With HSE06, we obtain for substitutional rhenium (Re_Si) in diamond cubic silicon (charge +1, spin 1, about Td symmetry, nucleus: Si with 3 Si at 2.37 Å and 1 Re at 2.41 Å, 2.41 Å from the atom with the most spin, mean of 4 alike) (remark: a mean over unlike nuclei or directions; the isotropic part lacks core polarization) a ²⁹Si A-tensor principal component of least magnitude of 28.2 MHz, a ²⁹Si A-tensor principal component of second-largest magnitude of 28.2 MHz and a ²⁹Si principal hyperfine coupling constant of largest magnitude of 33.0 MHz.